Calculated properties

MgB2C2 in Pnnm | r²SCAN | Mg phonon band center: 292 cm-1 | B phonon band center: 782 cm-1 | C phonon band center: 732 cm-1
In2SiF6 in Fmmm | r2SCAN+rVV10 | In phonon band center: 67 cm-1 | Si phonon band center: 554 cm-1 | F phonon band center: 331 cm-1
molysite (FeCl3) in R-3 | r2SCAN+U+rVV10 | Fe phonon band center: 187 cm-1 | Cl phonon band center: 187 cm-1
NbTi3C4 in Cmmm | r²SCAN | Ti phonon band center: 291 cm-1 | Nb phonon band center: 220 cm-1 | C phonon band center: 586 cm-1
Co(NO3)2·2H2O in P21/c | r2SCAN+U+rVV10 | Co phonon band center: 201 cm-1 | N phonon band center: 938 cm-1 | H phonon band center: 1683 cm-1 | O phonon band center: 478 cm-1
Co16Zr6Ge7 in Fm-3m | r²SCAN | Zr phonon band center: 161 cm-1 | Co phonon band center: 217 cm-1 | Ge phonon band center: 202 cm-1
orthorhombic K3SbS4 | r2SCAN+rVV10 | K phonon band center: 112 cm-1 | Sb phonon band center: 161 cm-1 | S phonon band center: 207 cm-1
PuSe2O6 in P21/c | r²SCAN | Pu phonon band center: 118 cm-1 | Se phonon band center: 258 cm-1 | O phonon band center: 413 cm-1
SrVHTeO6 in P21/c | r²SCAN | Sr phonon band center: 128 cm-1 | V phonon band center: 420 cm-1 | H phonon band center: 1618 cm-1 | Te phonon band center: 170 cm-1 | O phonon band center: 415 cm-1
AgCs2SbCl6 double perovskite | r2SCAN+rVV10 | Cs phonon band center: 45 cm-1 | Ag phonon band center: 84 cm-1 | Sb phonon band center: 123 cm-1 | Cl phonon band center: 122 cm-1
beta-FeSe in P4/nmm | r2SCAN+rVV10 | Fe phonon band center: 192 cm-1 | Se phonon band center: 153 cm-1
SnSrB2S6 in R-3 | r²SCAN | Sr phonon band center: 101 cm-1 | Sn phonon band center: 130 cm-1 | B phonon band center: 624 cm-1 | S phonon band center: 244 cm-1